First-principles data

Task: estimate the DFT-PBEsol result for zircon-type holmium vanadate (110) (7.5 Å thick).
Answer: ionization potential (IP) 6.5 eV

Task: estimate the DFT (LDA) result for rock-salt NbC (Fm-3m).
Answer: electronic DOS in a window of about ±0.4 eV centered on the Fermi energy 0.374 states/eV per atom

Task: estimate the r²SCAN+D3(BJ) result for V$_{\mathrm{Hf}}^{×}$ in HfCu$_2$Br$_6$ (#148) (cell size N$_{atoms}$ = 36).
Answer: total magnetization of the cell 4.001 μB and maximum atom-resolved spin moment 0.358 μB

Task: estimate the DFT-PBEsol result for V$_{\mathrm{In}}^{×}$ (site 2 of 5) in Al$_3$In$_5$As$_8$ (#8) (32-atom supercell, elemental reference states) (remark: doubtful).
Answer: defect formation enthalpy ΔH$_f$ 3.1 eV

Task: estimate the DFT-HSE06 result for the (100) surface of MnNi4Ge (C2/m) (15.0 Å film).
Answer: electronic DOS in a window of about ±0.2 eV centered on the Fermi energy 0.254 states/eV per atom, spin polarization near E$_F$ 2.67 % and maximum atom-resolved spin moment 3.905 μB

Q: What does DFT-HSE06 give for V$_{\mathrm{Ti}}^{×}$ (site 2 of 2) in NbTi$_3$Ge$_8$ (#21) (24-atom supercell, elemental reference states) (remark: doubtful: it includes the strain energy of another functional's geometry)?
A: The defect formation enthalpy ΔH$_f$ is 3.4 eV.

Task: estimate the MS2 result for Ta$_2$MgSe$_2$S$_2$ (#58) (remark: doubtful: it includes the strain energy of another functional's geometry).
Answer: formation energy from the elements -1.1 eV/atom

Q: What does PET-MAD-S 1.6 (machine-learned potential) give for BiCuBa (#187)?
A: The lowest q = 0 optical phonon frequency ν$_{opt}$ (minus sign if imaginary) is 81.25 cm-1.